an orthorhombic (Pca2_1) Hf0.5Zr0.5O2(001) ferroelectric capacitor with W(110) electrodes at zero bias (8 cation planes thick, ordered alloy, bcc W strained to fit the film, abrupt single-domain model, polarization counted from cubic fluorite, with Ti in place of the metal of the electrode's first plane at its top interface, polarized away from the top interface, at the interface that the polarization points toward) was studied in r²SCAN+rVV10 (remark: not checked against measurements), where its areal density of contacts between hafnium in the film and tungsten in the electrode equals 15.1 per nm², its d_min(Hf_film–W_electrode) equals 2.83 Å and its mean contact distance between the film's hafnium and the electrode's tungsten atoms equals 3.29 Å.